Computed values

Q: What does HSE06 give for a C_3≡Si• defect near the interface of SiO2 on the polar faces of 4H-SiC (0.8 Å into the 4H-SiC from interface 1, the Si face, (0001), of 4H-SiC against SiO2, total charge +1, reaction: Si-H + H in a bond of the channel → bare Si + H2) (remark: one path at one site in one model; the H2 is bound to the site; an end point may not be fully relaxed; this method missed its lab check)?
A: The energy of the initial state relative to the neutral dangling bond alone, H2 in the gas and a hole at the valence edge of 4H-SiC is -1.01 eV, the energy of the transition state relative to the neutral dangling bond alone, H2 in the gas and a hole at the valence edge of 4H-SiC is -0.49 eV and the energy of the final state relative to the neutral dangling bond alone, H2 in the gas and a hole at the valence edge of 4H-SiC is -1.41 eV.

Q: What does HISS give for a C dangling bond back-bonded to three Si atoms near the Al2O3/4H-SiC(0001) interface (1.0 Å into the 4H-SiC from interface 2, the C face, (000-1), of 4H-SiC against Al2O3, total charge +1, reaction: among the atoms of C-H + H in a bond of the channel, a step that breaks C-Si, C-H and Si-H and forms C-H, C-Si and O-Al) (remark: one path at one site in one model; the same calculation in HSE06 missed its lab check)?
A: The energy of the initial state relative to the neutral dangling bond alone, H2 in the gas and a hole at the valence edge of 4H-SiC is -2.46 eV and the energy of the final state relative to the neutral dangling bond alone, H2 in the gas and a hole at the valence edge of 4H-SiC is -1.94 eV.